Relaxed structures from a DFT study of the reaction O-H* + Sb(NMe2)3 → O-Sb(NMe2)2* + HNMe2 (first ligand exchange) on α-cristobalite SiO2(101) with 4.9 single silanols per nm²

They can include metastable forms and reference structures, such as a clean host or a free molecule. Learned potentials proposed many of the starting structures, and made any amorphous part.

A slab (C6H34N3O64SbSi32), relaxed in r2SCAN+rVV10 with the first 40 atoms held:
140
Lattice="12.8567 0 0 -2.0524 12.6918 0 0 0 27.5" pbc="T T F"
H 7.08 2.814 6
H 3.353 5.987 6
H -0.375 9.16 6
H 8.755 12.333 6
H 1.73 0.184 6.474
H 10.859 3.357 6.474
H 7.132 6.53 6.474
H 3.405 9.703 6.474
O 5.86 1.102 7.332
O 2.133 4.275 7.332
O 11.262 7.448 7.332
O 7.535 10.621 7.332
Si 6.589 2.542 7.355
Si 2.862 5.715 7.355
Si -0.866 8.888 7.355
Si 8.264 12.061 7.355
Si 2.254 0.295 7.843
O 9.267 0.518 7.773
Si 11.383 3.467 7.843
O 5.539 3.691 7.773
Si 7.656 6.64 7.843
O 1.812 6.864 7.773
Si 3.929 9.813 7.843
O 10.941 10.037 7.773
O 0 2.816 7.898
O 9.129 5.989 7.898
O 5.402 9.162 7.898
O 1.675 12.335 7.898
Si 5.232 0.017 8.345
O 2.383 1.84 8.29
Si 1.505 3.19 8.345
O 11.512 5.013 8.29
Si 10.634 6.363 8.345
O 7.785 8.186 8.29
Si 6.907 9.536 8.345
O 4.058 11.358 8.29
O 7.806 2.577 8.414
O 4.078 5.75 8.414
O 0.351 8.923 8.414
O 9.481 12.096 8.414
Si 10.775 11.237 8.847
Si 9.106 1.721 8.852
O 10.408 2.677 8.863
Si 5.376 4.892 8.856
O 6.681 5.845 8.864
Si 1.649 8.07 8.859
O 2.959 9.013 8.863
O -0.776 12.188 8.866
O 5.284 0.624 9.835
O 1.546 3.826 9.826
O 10.67 6.998 9.826
O 6.929 10.159 9.832
O 10.516 10.654 10.33
O 8.925 1.163 10.356
O 5.174 4.334 10.361
O 1.435 7.552 10.378
O 0.077 2.137 11.202
O 9.182 5.33 11.207
O 1.776 11.626 11.237
Si 4.613 0.347 11.275
Si 0.874 3.546 11.258
Si 9.984 6.736 11.254
O 5.48 8.494 11.262
Si 6.264 9.915 11.278
O 3.594 1.572 11.563
O -0.145 4.753 11.596
O 8.972 7.943 11.595
O 5.256 11.126 11.615
Si 11.043 10.843 11.846
Si 9.387 1.376 11.893
Si 5.626 4.519 11.906
Si 1.888 7.744 11.923
O -0.351 10.202 11.998
O 10.858 0.767 12.15
O 7.112 3.936 12.14
O 3.363 7.126 12.136
O -1.691 12.409 12.23
O 9.5 2.943 12.282
O 5.712 6.079 12.324
O 5.755 0.372 12.423
Si 12.415 1.109 12.351
O 2.019 3.528 12.401
Si 8.657 4.314 12.362
O 11.135 6.723 12.395
Si 4.909 7.478 12.395
O 1.966 9.271 12.433
O 7.427 9.913 12.405
Si 1.148 10.698 12.432
Si 3.35 2.659 12.733
Si -0.39 5.868 12.739
O 8.332 0.605 12.833
O 4.594 3.692 12.84
Si 8.751 9.057 12.751
O 10.016 10.063 12.836
Si 5.054 12.243 12.781
O 0.856 6.892 12.85
O -0.18 1.809 13.806
O 8.879 5.046 13.81
O 1.207 11.441 13.827
O 5.078 8.182 13.859
H 3.31 0.928 14.124
H 0.739 1.776 14.11
O 3.033 1.862 14.121
H -0.426 4.21 14.241
H 9.774 4.974 14.168
O -0.709 5.129 14.161
H 8.65 7.359 14.198
H 5.98 8.247 14.198
O 8.482 8.31 14.175
H 4.705 10.6 14.233
O 4.969 11.526 14.229
H -1.07 8.619 14.347
H 1.116 9.335 14.811
C -0.649 8.413 15.331
H -0.309 7.377 15.376
Sb -0.419 11.493 15.503
N 0.465 9.343 15.594
H 2.706 11.494 15.629
H 4.791 0.549 15.798
H 9.625 11.07 15.953
H 11.439 8.581 16.087
C 2.449 12.307 16.301
H 1.636 8.005 16.734
N 1.045 12.271 16.664
C 1.184 8.995 16.828
H 2.983 1.668 17.029
H 1.952 9.739 17.028
C 9.896 10.915 17.002
N -1.536 11.082 17.191
H 3.061 12.228 17.209
H 9.554 9.907 17.283
C 2.731 0.709 17.503
H 9.321 11.633 17.605
H 1.661 0.701 17.717
H 0.475 8.989 17.652
H 3.266 0.659 18.46
C -1.127 10.906 18.561
H -0.049 11.04 18.655
H -1.393 9.908 18.946
H -1.616 11.638 19.223

A slab (C6H34N3O64SbSi32), relaxed in r2SCAN+rVV10 with the first 40 atoms held:
140
Lattice="12.8567 0 0 -2.0524 12.6918 0 0 0 27.5" pbc="T T F"
H 7.08 2.814 6
H 3.353 5.987 6
H -0.375 9.16 6
H 8.755 12.333 6
H 1.73 0.184 6.474
H 10.859 3.357 6.474
H 7.132 6.53 6.474
H 3.405 9.703 6.474
O 5.86 1.102 7.332
O 2.133 4.275 7.332
O 11.262 7.448 7.332
O 7.535 10.621 7.332
Si 6.589 2.542 7.355
Si 2.862 5.715 7.355
Si -0.866 8.888 7.355
Si 8.264 12.061 7.355
Si 2.254 0.295 7.843
O 9.267 0.518 7.773
Si 11.383 3.467 7.843
O 5.539 3.691 7.773
Si 7.656 6.64 7.843
O 1.812 6.864 7.773
Si 3.929 9.813 7.843
O 10.941 10.037 7.773
O 0 2.816 7.898
O 9.129 5.989 7.898
O 5.402 9.162 7.898
O 1.675 12.335 7.898
Si 5.232 0.017 8.345
O 2.383 1.84 8.29
Si 1.505 3.19 8.345
O 11.512 5.013 8.29
Si 10.634 6.363 8.345
O 7.785 8.186 8.29
Si 6.907 9.536 8.345
O 4.058 11.358 8.29
O 7.806 2.577 8.414
O 4.078 5.75 8.414
O 0.351 8.923 8.414
O 9.481 12.096 8.414
Si 1.649 8.066 8.85
Si 9.104 1.715 8.851
O 10.404 2.676 8.864
Si 5.379 4.895 8.857
O 6.684 5.846 8.863
O 2.953 9.017 8.864
Si 10.784 11.239 8.853
O -0.777 12.201 8.861
O 5.252 0.68 9.81
O 1.519 3.828 9.827
O 10.622 6.99 9.834
O 6.938 10.178 9.817
O 8.918 1.102 10.334
O 1.425 7.494 10.344
O 5.189 4.372 10.377
O 10.641 10.668 10.362
O -0.039 2.246 11.242
O 1.716 11.732 11.227
Si 4.58 0.446 11.251
Si 0.813 3.624 11.256
O 9.128 5.432 11.346
Si 9.955 6.826 11.291
O 5.438 8.579 11.264
Si 6.237 9.995 11.254
O 5.235 11.225 11.517
O 3.562 1.671 11.554
O -0.163 4.868 11.572
O 8.98 8.072 11.602
Si 9.331 1.356 11.876
Si 5.612 4.595 11.927
Si 1.914 7.726 11.87
Si 11.085 10.939 11.899
O 3.381 7.1 12.085
O 10.807 0.777 12.207
O 9.436 2.942 12.163
O 7.069 3.963 12.219
O 2.047 9.295 12.222
O -0.308 10.359 12.244
O -1.688 12.521 12.214
O 5.733 6.155 12.341
O 5.72 0.46 12.382
Si 12.357 1.178 12.374
O 1.95 3.59 12.409
Si 8.629 4.316 12.409
O 11.132 6.831 12.402
Si 4.905 7.544 12.396
O 7.402 10.016 12.38
Si 1.263 10.695 12.395
Si 3.303 2.756 12.724
Si -0.401 5.969 12.738
O 8.28 0.603 12.848
O 4.532 3.803 12.841
O 0.866 6.966 12.844
Si 8.743 9.192 12.757
O 10.002 10.202 12.847
Si 4.959 12.225 12.787
O 1.618 11.359 13.842
O -0.231 1.833 13.853
O 8.873 4.828 13.938
O 5.142 8.206 13.863
H 4.947 9.151 13.983
H 0.699 1.816 14.125
O 2.99 1.981 14.127
O -0.736 5.212 14.145
H 2.566 11.334 14.083
O 4.724 11.455 14.14
H 3.348 1.088 14.218
H 9.764 5.135 14.155
O 8.573 8.521 14.224
H -0.391 4.319 14.252
H 7.736 8.067 14.374
H 8.013 11.796 14.499
H 6.008 2.488 14.575
H 5.766 12.077 15.175
H 6.202 0.871 15.283
C 6.14 1.937 15.515
C 7.724 11.581 15.529
Sb 9.135 1.84 15.594
H 7.51 10.514 15.613
H 6.962 4.435 15.784
N 6.526 12.372 15.874
H 5.237 2.098 16.116
H 8.548 11.835 16.199
N 7.301 2.379 16.282
H 11.874 2.236 16.408
C 7.176 3.789 16.645
H 8.091 4.149 17.119
H 5.703 11.007 17.244
C 6.029 12.049 17.219
N 10.014 2.109 17.373
C 11.45 2.313 17.412
H 6.356 3.9 17.365
H 7.243 0.009 17.459
H 11.702 3.302 17.816
H 11.943 1.561 18.042
H 6.822 12.198 17.952
H 8.297 2.062 18.563
C 9.371 2.221 18.663
H 9.534 3.215 19.101
H 9.773 1.481 19.369

A slab (C6H34N3O64SbSi32), relaxed in r2SCAN+rVV10 with the first 40 atoms held:
140
Lattice="12.8567 0 0 -2.0524 12.6918 0 0 0 27.5" pbc="T T F"
H 7.08 2.814 6
H 3.353 5.987 6
H -0.375 9.16 6
H 8.755 12.333 6
H 1.73 0.184 6.474
H 10.859 3.357 6.474
H 7.132 6.53 6.474
H 3.405 9.703 6.474
O 5.86 1.102 7.332
O 2.133 4.275 7.332
O 11.262 7.448 7.332
O 7.535 10.621 7.332
Si 6.589 2.542 7.355
Si 2.862 5.715 7.355
Si -0.866 8.888 7.355
Si 8.264 12.061 7.355
Si 2.254 0.295 7.843
O 9.267 0.518 7.773
Si 11.383 3.467 7.843
O 5.539 3.691 7.773
Si 7.656 6.64 7.843
O 1.812 6.864 7.773
Si 3.929 9.813 7.843
O 10.941 10.037 7.773
O 0 2.816 7.898
O 9.129 5.989 7.898
O 5.402 9.162 7.898
O 1.675 12.335 7.898
Si 5.232 0.017 8.345
O 2.383 1.84 8.29
Si 1.505 3.19 8.345
O 11.512 5.013 8.29
Si 10.634 6.363 8.345
O 7.785 8.186 8.29
Si 6.907 9.536 8.345
O 4.058 11.358 8.29
O 7.806 2.577 8.414
O 4.078 5.75 8.414
O 0.351 8.923 8.414
O 9.481 12.096 8.414
Si 9.108 1.72 8.847
O 10.406 2.68 8.862
Si 5.379 4.891 8.852
O 6.679 5.849 8.862
Si 1.649 8.065 8.853
O 2.953 9.018 8.864
Si 10.782 11.238 8.853
O -0.776 12.197 8.863
O 5.249 0.665 9.819
O 1.523 3.834 9.823
O 10.652 7.016 9.82
O 6.89 10.166 9.833
O 8.947 1.126 10.338
O 5.205 4.298 10.345
O 1.437 7.489 10.347
O 10.605 10.668 10.356
O 0.026 2.214 11.249
O 9.119 5.43 11.239
O 1.722 11.711 11.239
Si 4.569 0.432 11.258
Si 0.838 3.616 11.26
Si 9.957 6.816 11.255
O 5.437 8.581 11.345
Si 6.23 9.993 11.298
O 3.548 1.65 11.568
O -0.167 4.838 11.579
O 8.979 8.054 11.58
O 5.245 11.229 11.62
Si 9.392 1.411 11.867
Si 5.65 4.544 11.884
Si 1.916 7.706 11.88
Si 11.071 10.908 11.89
O 9.527 2.995 12.146
O 3.375 7.067 12.11
O 10.847 0.792 12.204
O 7.118 3.939 12.19
O 5.763 6.116 12.211
O 2.047 9.274 12.237
O -0.321 10.3 12.172
O -1.675 12.482 12.232
O 5.709 0.461 12.396
Si 12.403 1.162 12.39
O 1.99 3.62 12.398
Si 8.668 4.343 12.357
O 11.11 6.799 12.392
Si 4.907 7.474 12.41
O 7.42 10.023 12.398
Si 1.236 10.66 12.381
Si 3.322 2.759 12.726
Si -0.415 5.948 12.734
Si 8.738 9.157 12.744
O 8.302 0.706 12.823
O 4.583 3.767 12.824
O 0.848 6.948 12.837
O 10.006 10.158 12.849
Si 5.008 12.336 12.793
O 8.95 4.967 13.84
O 1.501 11.33 13.845
O -0.175 1.819 13.86
O 5.031 8.021 13.926
H 0.753 1.798 14.141
O 2.984 2.017 14.14
H 9.882 4.978 14.109
O -0.778 5.205 14.143
H 5.894 8.322 14.229
O 8.416 8.428 14.163
H 2.398 11.242 14.194
O 4.815 11.685 14.237
H 3.38 1.149 14.286
H -0.363 4.354 14.316
H 8.766 7.544 14.307
H 8.039 11.845 14.614
H 6.161 2.666 14.713
H 5.501 12.039 14.974
H 6.227 1.049 15.448
H 7.328 10.547 15.582
C 7.666 11.587 15.609
C 6.242 2.119 15.664
Sb 9.225 1.8 15.756
H 7.294 4.549 15.914
N 6.546 12.466 15.971
H 5.344 2.356 16.247
H 8.497 11.653 16.324
N 7.422 2.475 16.442
H 11.983 2.247 16.542
C 7.403 3.891 16.788
H 8.319 4.168 17.314
H 5.598 11.108 17.259
C 6.026 12.116 17.292
N 10.133 2.127 17.521
H 6.558 4.084 17.46
H 7.298 0.127 17.583
C 11.572 2.276 17.555
H 11.865 3.231 18.013
H 12.051 1.472 18.131
H 6.811 12.126 18.058
H 8.428 2.04 18.724
C 9.51 2.131 18.823
H 9.727 3.069 19.356
H 9.875 1.305 19.451

A slab (C6H34N3O64SbSi32), relaxed in r2SCAN+rVV10 with the first 40 atoms held:
140
Lattice="12.8567 0 0 -2.0524 12.6918 0 0 0 27.5" pbc="T T F"
H 7.08 2.814 6
H 3.353 5.987 6
H -0.375 9.16 6
H 8.755 12.333 6
H 1.73 0.184 6.474
H 10.859 3.357 6.474
H 7.132 6.53 6.474
H 3.405 9.703 6.474
O 5.86 1.102 7.332
O 2.133 4.275 7.332
O 11.262 7.448 7.332
O 7.535 10.621 7.332
Si 6.589 2.542 7.355
Si 2.862 5.715 7.355
Si -0.866 8.888 7.355
Si 8.264 12.061 7.355
Si 2.254 0.295 7.843
O 9.267 0.518 7.773
Si 11.383 3.467 7.843
O 5.539 3.691 7.773
Si 7.656 6.64 7.843
O 1.812 6.864 7.773
Si 3.929 9.813 7.843
O 10.941 10.037 7.773
O 0 2.816 7.898
O 9.129 5.989 7.898
O 5.402 9.162 7.898
O 1.675 12.335 7.898
Si 5.232 0.017 8.345
O 2.383 1.84 8.29
Si 1.505 3.19 8.345
O 11.512 5.013 8.29
Si 10.634 6.363 8.345
O 7.785 8.186 8.29
Si 6.907 9.536 8.345
O 4.058 11.358 8.29
O 7.806 2.577 8.414
O 4.078 5.75 8.414
O 0.351 8.923 8.414
O 9.481 12.096 8.414
Si 1.647 8.066 8.846
Si 10.786 11.24 8.848
Si 9.102 1.717 8.854
O 10.405 2.674 8.865
Si 5.376 4.896 8.856
O 6.686 5.842 8.864
O 2.954 9.015 8.864
O -0.777 12.203 8.862
O 5.264 0.685 9.805
O 1.498 3.818 9.835
O 10.657 6.972 9.838
O 6.964 10.146 9.836
O 1.403 7.491 10.332
O 10.652 10.651 10.349
O 8.9 1.136 10.351
O 5.156 4.383 10.373
Si 4.603 0.424 11.246
O 1.754 11.703 11.201
O -0.027 2.236 11.284
Si 0.827 3.614 11.286
O 9.165 5.38 11.327
Si 9.997 6.773 11.289
O 5.488 8.512 11.27
Si 6.279 9.927 11.279
O 3.577 1.63 11.572
O -0.144 4.856 11.633
O 9.007 8.014 11.586
O 5.28 11.157 11.551
Si 1.942 7.71 11.84
Si 9.338 1.327 11.895
Si 5.612 4.569 11.916
Si -1.732 10.922 11.874
O 3.397 7.041 11.989
O 7.081 3.925 12.117
O 10.814 0.721 12.16
O 2.105 9.276 12.196
O -0.269 10.333 12.21
O -1.665 12.499 12.196
O 9.445 2.901 12.273
O 5.757 0.423 12.362
Si 12.355 1.141 12.382
O 1.987 3.561 12.411
Si 8.627 4.282 12.39
O 5.741 6.112 12.391
O 11.149 6.79 12.423
Si 4.896 7.499 12.396
O 7.432 9.912 12.429
Si 1.304 10.667 12.37
Si 3.327 2.72 12.741
Si 8.807 9.13 12.742
O 4.568 3.755 12.847
Si -0.35 5.977 12.79
O 0.901 6.992 12.846
O 10.049 10.166 12.822
Si 4.977 12.179 12.794
O 8.304 0.547 12.866
O 1.644 11.332 13.819
O 12.53 1.732 13.891
O 8.9 4.815 13.915
O 4.991 8.184 13.857
H 4.854 9.141 13.955
H 8.58 5.7 14.126
H 2.59 11.308 14.071
O 4.703 11.424 14.15
H 3.329 1.037 14.212
H 0.575 1.959 14.152
O 3.041 1.957 14.152
O 8.688 8.398 14.2
O -0.494 5.322 14.266
H 11.584 4.773 14.4
H 7.988 11.691 14.502
H 6.038 2.448 14.626
H 9.512 8.371 14.691
H 5.733 11.991 15.183
H 6.203 0.81 15.293
H 7.411 10.376 15.54
C 7.676 11.435 15.516
Sb 9.155 1.711 15.644
C 6.159 1.87 15.552
H 7.033 4.341 15.871
N 6.507 12.255 15.887
H 5.257 2.032 16.153
H 8.501 11.623 16.208
N 7.326 2.273 16.333
H 11.896 2.075 16.479
C 7.227 3.676 16.724
H 8.143 4.008 17.216
H 5.654 10.879 17.226
C 6.006 11.914 17.226
N 10.028 1.951 17.431
H 6.399 3.794 17.432
C 11.467 2.124 17.483
H 5.183 12.579 17.483
H 11.736 3.094 17.922
H 6.804 12.025 17.961
H 11.941 1.342 18.091
H 8.304 1.894 18.611
C 9.38 2.027 18.721
H 9.561 3.001 19.195
H 9.763 1.255 19.403

A slab (C6H34N3O64SbSi32), relaxed in r2SCAN+rVV10 with the first 40 atoms held:
140
Lattice="12.8567 0 0 -2.0524 12.6918 0 0 0 27.5" pbc="T T F"
H 7.08 2.814 6
H 3.353 5.987 6
H -0.375 9.16 6
H 8.755 12.333 6
H 1.73 0.184 6.474
H 10.859 3.357 6.474
H 7.132 6.53 6.474
H 3.405 9.703 6.474
O 5.86 1.102 7.332
O 2.133 4.275 7.332
O 11.262 7.448 7.332
O 7.535 10.621 7.332
Si 6.589 2.542 7.355
Si 2.862 5.715 7.355
Si -0.866 8.888 7.355
Si 8.264 12.061 7.355
Si 2.254 0.294 7.843
O 9.266 0.518 7.774
Si 11.383 3.467 7.843
O 5.539 3.691 7.774
Si 7.656 6.64 7.843
O 1.812 6.864 7.774
Si 3.929 9.813 7.843
O 10.942 10.037 7.774
O 0 2.816 7.898
O 9.129 5.989 7.898
O 5.402 9.162 7.898
O 1.675 12.335 7.898
Si 5.232 0.017 8.345
O 2.383 1.84 8.29
Si 1.505 3.19 8.345
O 11.512 5.013 8.29
Si 10.634 6.363 8.345
O 7.785 8.186 8.29
Si 6.907 9.536 8.345
O 4.058 11.358 8.29
O 7.806 2.577 8.414
O 4.078 5.75 8.414
O 0.351 8.923 8.414
O 9.48 12.096 8.414
Si 9.108 1.72 8.847
O 10.406 2.679 8.862
Si 5.378 4.891 8.852
O 6.679 5.849 8.863
Si 1.649 8.065 8.853
O 2.953 9.018 8.864
Si 10.781 11.238 8.854
O -0.776 12.197 8.863
O 5.25 0.665 9.819
O 1.524 3.834 9.823
O 10.653 7.015 9.82
O 6.89 10.166 9.833
O 8.945 1.128 10.339
O 5.202 4.3 10.346
O 1.438 7.489 10.347
O 10.606 10.669 10.357
O 0.023 2.217 11.25
O 9.117 5.431 11.238
O 1.718 11.714 11.239
Si 4.568 0.434 11.257
Si 0.837 3.617 11.26
Si 9.957 6.816 11.254
O 5.432 8.583 11.343
Si 6.228 9.993 11.297
O 3.548 1.653 11.566
O -0.166 4.842 11.576
O 8.979 8.056 11.576
O 5.244 11.231 11.617
Si 9.389 1.413 11.868
Si 5.647 4.547 11.884
Si 1.913 7.708 11.882
Si 11.068 10.911 11.893
O 9.524 2.997 12.15
O 3.372 7.071 12.117
O 10.843 0.794 12.204
O 7.115 3.942 12.188
O 5.76 6.119 12.212
O 2.043 9.277 12.236
O -0.324 10.305 12.18
O -1.68 12.485 12.235
O 5.706 0.461 12.397
Si 12.399 1.165 12.391
O 1.987 3.619 12.399
Si 8.665 4.346 12.358
O 11.107 6.799 12.393
Si 4.906 7.478 12.412
O 7.417 10.02 12.398
Si 1.234 10.664 12.383
Si 3.321 2.76 12.726
Si -0.417 5.947 12.734
Si 8.736 9.155 12.743
O 8.299 0.707 12.824
O 4.58 3.77 12.825
O 0.844 6.951 12.838
O 10.001 10.159 12.849
Si 5.006 12.337 12.791
O 8.943 4.973 13.84
O 1.504 11.334 13.846
O -0.18 1.824 13.861
O 5.035 8.028 13.926
H 0.746 1.8 14.144
O 2.986 2.015 14.139
H 9.873 4.979 14.115
O -0.777 5.199 14.139
H 5.901 8.323 14.226
O 8.415 8.419 14.158
H 2.405 11.252 14.189
O 4.813 11.682 14.235
H 3.379 1.145 14.281
H -0.37 4.341 14.301
H 8.756 7.529 14.293
H 8.046 11.855 14.611
H 6.155 2.66 14.73
H 5.5 12.037 14.969
H 6.226 1.041 15.459
H 7.327 10.546 15.559
C 7.666 11.586 15.6
C 6.238 2.11 15.679
Sb 9.221 1.796 15.758
H 7.279 4.538 15.928
N 6.546 12.463 15.965
H 5.341 2.343 16.265
H 8.493 11.642 16.321
H 11.976 2.293 16.526
N 7.419 2.465 16.455
C 7.401 3.882 16.802
H 5.581 11.098 17.234
H 8.324 4.161 17.315
C 6.018 12.101 17.281
N 10.139 2.115 17.519
C 11.572 2.312 17.541
H 6.565 4.074 17.485
H 7.296 0.117 17.577
H 11.837 3.277 17.996
H 6.801 12.096 18.05
H 12.082 1.526 18.116
H 8.442 2.01 18.732
C 9.521 2.136 18.824
H 9.712 3.092 19.333
H 9.914 1.337 19.47

A slab (C4H27N2O64SbSi32), relaxed in r2SCAN+rVV10 with the first 40 atoms held:
130
Lattice="12.8567 0 0 -2.0524 12.6918 0 0 0 27.5" pbc="T T F"
H 7.08 2.814 6
H 3.353 5.987 6
H -0.375 9.16 6
H 8.755 12.333 6
H 1.73 0.184 6.474
H 10.859 3.357 6.474
H 7.132 6.53 6.474
H 3.405 9.703 6.474
O 5.86 1.102 7.332
O 2.133 4.275 7.332
O 11.262 7.448 7.332
O 7.535 10.621 7.332
Si 6.589 2.542 7.355
Si 2.862 5.715 7.355
Si -0.866 8.888 7.355
Si 8.264 12.061 7.355
Si 2.254 0.295 7.843
O 9.267 0.518 7.773
Si 11.383 3.467 7.843
O 5.539 3.691 7.773
Si 7.656 6.64 7.843
O 1.812 6.864 7.773
Si 3.929 9.813 7.843
O 10.941 10.037 7.773
O 0 2.816 7.898
O 9.129 5.989 7.898
O 5.402 9.162 7.898
O 1.675 12.335 7.898
Si 5.232 0.017 8.345
O 2.383 1.84 8.29
Si 1.505 3.19 8.345
O 11.512 5.013 8.29
Si 10.634 6.363 8.345
O 7.785 8.186 8.29
Si 6.907 9.536 8.345
O 4.058 11.358 8.29
O 7.806 2.577 8.414
O 4.078 5.75 8.414
O 0.351 8.923 8.414
O 9.481 12.096 8.414
Si 10.774 11.238 8.845
Si 9.11 1.721 8.853
O 10.408 2.68 8.862
Si 5.376 4.891 8.86
O 6.681 5.845 8.864
Si 1.65 8.065 8.854
O 2.954 9.018 8.864
O -0.774 12.186 8.867
O 5.239 0.646 9.839
O 1.518 3.853 9.808
O 10.673 7.004 9.823
O 6.952 10.16 9.827
O 10.509 10.662 10.33
O 8.959 1.153 10.359
O 5.181 4.331 10.367
O 1.454 7.498 10.356
O 0.158 2.122 11.238
O 9.219 5.314 11.208
O 5.5 8.477 11.234
O 1.777 11.645 11.23
Si 4.613 0.373 11.308
Si 0.89 3.57 11.258
Si 9.999 6.732 11.255
Si 6.282 9.898 11.264
O -0.168 4.739 11.621
O 8.97 7.927 11.596
O 5.268 11.106 11.586
O 3.596 1.56 11.715
Si 11.04 10.824 11.844
Si 9.433 1.359 11.896
Si 5.657 4.51 11.908
Si 1.922 7.693 11.895
O -0.349 10.169 11.965
O 7.144 3.921 12.121
O 3.401 7.095 12.13
O 10.914 0.776 12.167
O 9.524 2.924 12.29
O 2.08 3.637 12.336
O 5.762 6.074 12.316
O 2.019 9.248 12.315
Si 1.165 10.622 12.329
O -1.659 12.375 12.272
O 5.792 0.353 12.417
Si 12.476 1.102 12.386
Si 8.687 4.299 12.361
O 11.15 6.743 12.393
Si 4.946 7.463 12.379
O 7.437 9.91 12.398
O 8.379 0.562 12.82
Si 3.34 2.729 12.817
Si -0.386 5.879 12.751
O 0.883 6.878 12.836
Si 8.752 9.04 12.752
O 10.027 10.036 12.835
Si 5.087 12.215 12.757
O 4.644 3.698 12.871
O -0.09 1.78 13.842
O 8.903 5.027 13.811
O 5.141 8.189 13.832
O 1.254 11.358 13.755
H 0.854 1.902 14.058
O 2.842 2.164 14.235
H 9.803 4.974 14.161
O -0.726 5.179 14.184
H 8.692 7.371 14.234
H 6.041 8.172 14.184
O 8.437 8.299 14.168
H 4.935 10.504 14.169
O 4.965 11.468 14.191
H -0.361 4.3 14.338
H 3.134 1.376 14.825
H 2.827 10.028 15.27
Sb 0.072 11.352 15.329
H 3.084 12.289 15.334
H 2.288 8.349 15.354
C 2.297 9.308 15.89
N 3.259 0.275 15.999
C 4.688 0.054 16.213
N 0.946 9.758 16.159
H 0.11 7.823 16.293
H 5.18 1.019 16.381
C 0.125 8.776 16.839
H 2.862 9.169 16.821
H -0.906 9.127 16.933
H 1.576 1.082 16.982
H 2.831 12.11 17.087
C 2.646 0.938 17.151
H 3.097 1.926 17.286
H 0.5 8.576 17.851
H 2.78 0.375 18.084

A slab (C4H27N2O64SbSi32), relaxed in r2SCAN+rVV10 with the first 40 atoms held:
130
Lattice="12.8567 0 0 -2.0524 12.6918 0 0 0 27.5" pbc="T T F"
H 7.08 2.814 6
H 3.353 5.987 6
H -0.375 9.16 6
H 8.755 12.333 6
H 1.73 0.184 6.474
H 10.859 3.357 6.474
H 7.132 6.53 6.474
H 3.405 9.703 6.474
O 5.86 1.102 7.332
O 2.133 4.275 7.332
O 11.262 7.448 7.332
O 7.535 10.621 7.332
Si 6.589 2.542 7.355
Si 2.862 5.715 7.355
Si -0.866 8.888 7.355
Si 8.264 12.061 7.355
Si 2.254 0.295 7.843
O 9.267 0.518 7.773
Si 11.383 3.467 7.843
O 5.539 3.691 7.773
Si 7.656 6.64 7.843
O 1.812 6.864 7.773
Si 3.929 9.813 7.843
O 10.941 10.037 7.773
O 0 2.816 7.898
O 9.129 5.989 7.898
O 5.402 9.162 7.898
O 1.675 12.335 7.898
Si 5.232 0.017 8.345
O 2.383 1.84 8.29
Si 1.505 3.19 8.345
O 11.512 5.013 8.29
Si 10.634 6.363 8.345
O 7.785 8.186 8.29
Si 6.907 9.536 8.345
O 4.058 11.358 8.29
O 7.806 2.577 8.414
O 4.078 5.75 8.414
O 0.351 8.923 8.414
O 9.481 12.096 8.414
Si 9.102 1.72 8.851
O 10.407 2.673 8.864
Si 5.379 4.893 8.851
O 6.68 5.85 8.862
Si 1.649 8.061 8.855
O 2.951 9.019 8.865
Si 10.781 11.242 8.862
O -0.77 12.191 8.862
O 5.25 0.634 9.83
O 1.541 3.831 9.82
O 10.651 7.014 9.819
O 6.922 10.178 9.824
O 8.876 1.158 10.349
O 1.455 7.462 10.346
O 5.201 4.329 10.354
O 10.598 10.727 10.387
O 0.054 2.176 11.217
O 9.163 5.378 11.236
O 5.397 8.573 11.239
Si 4.563 0.463 11.276
Si 0.852 3.584 11.252
Si 9.968 6.785 11.255
Si 6.223 9.967 11.256
O 1.704 11.75 11.329
O 3.591 1.724 11.526
O -0.173 4.804 11.539
O 8.969 8.011 11.581
O 5.233 11.199 11.578
Si 9.364 1.381 11.877
Si 5.648 4.579 11.89
Si 1.892 7.694 11.889
Si 11.027 10.947 11.939
O 10.832 0.763 12.086
O 9.483 2.95 12.246
O 7.112 3.97 12.184
O 5.77 6.155 12.23
O 3.37 7.114 12.181
O 1.982 9.269 12.212
O -0.367 10.332 12.226
O 5.733 0.491 12.396
Si 12.356 1.206 12.403
O 1.995 3.613 12.394
Si 8.666 4.335 12.38
O 11.127 6.786 12.383
Si 4.916 7.515 12.376
O 7.372 9.957 12.398
Si 1.196 10.664 12.426
O -1.732 12.5 12.376
Si 3.346 2.779 12.736
Si -0.42 5.889 12.713
Si 8.71 9.115 12.739
Si 4.994 12.308 12.737
O 8.319 0.608 12.847
O 4.575 3.837 12.841
O 0.845 6.895 12.84
O 9.955 10.139 12.853
O 12.488 2.025 13.79
O 8.931 5.019 13.84
O 5.164 8.187 13.845
O 1.467 11.221 13.929
O 3.171 1.942 14.083
H -0.614 4.125 14.059
H 9.853 4.998 14.136
O -0.781 5.082 14.087
H 6.083 8.172 14.147
O 8.373 8.36 14.145
O 4.645 11.56 14.145
H 2.393 11.375 14.163
H 8.715 7.465 14.257
H 4.983 10.665 14.265
H 0.292 1.776 14.544
H 1.364 3.994 15.03
H 2.647 5.206 14.997
H -0.493 12.175 14.96
H 10.669 12.337 15.443
C 2.029 4.583 15.659
C -1.156 12.559 15.735
N 1.06 1.325 15.872
Sb 3.1 1.791 16.029
H 1.412 5.251 16.271
N 2.834 3.711 16.493
H 12.031 1.642 16.719
H 4.495 5.022 16.654
H -0.949 12.025 16.672
C 0.224 1.83 16.964
H 0.365 2.903 17.086
C 3.829 4.412 17.281
H 4.445 3.707 17.844
H 0.437 1.337 17.923
H 3.344 5.081 18.002
